Computed values

Within B2GP-PLYP-D3(BJ)//ωB97X-D3(BJ), gas-phase CHFClI fragmenting into CHClI and atomic fluorine (remark: not checked against measurements) is found to have a bond dissociation energy at 0 K of 4.44 eV. the niobium–cesium neutral-atom pair in isolation (lowest electronic state found, head-on collision, by centre-of-mass energy) was studied in scalar-relativistic Hartree-Fock (remark: not checked against measurements), where its distance of closest approach (at 1000 eV) equals 0.714 Å and its distance of closest approach (at 3000 eV) equals 0.510 Å. A C atom (bonded to 2 H and 2 C; C-C 1.53 to 1.54 Å) of intact adsorbed BuPO3H2 on OH-terminated m-HfO2(-111) (terminal OH: 2.3 nm⁻², bridging OH: 2.3 nm⁻²) (coverage 0.76 per nm²) was studied in PBEsol ΔSCF on r2SCAN+rVV10 geometries (remark: not checked against measurements; at best metastable, as a reacted form is lower), where its core-level C 1s binding-energy shift (relative to C bonded to 2 H and 2 C in gaseous BuPO3H2, 1.52 and 1.53 Å from its heavy neighbours) equals -0.68 eV. H⁺ attached to O at the 180° (010) DW in polar o-phase HfO2 (Pca2_1) (with the tetragonal pattern reversed and the polar layers in register, which is locally Pbca, charge +1, defect at (0.25, 0.25, 0.25) of the non-polar parent's cell, 4-fold O site, one defect per 53 Å² of wall) was studied in LDA on r2SCAN+rVV10 geometries (remark: not checked against measurements; the proton changes its anion as the wall passes; uncorrected for its images' field, which can attract the wall), where its size of its energy difference between the two domains equals 0.001 eV.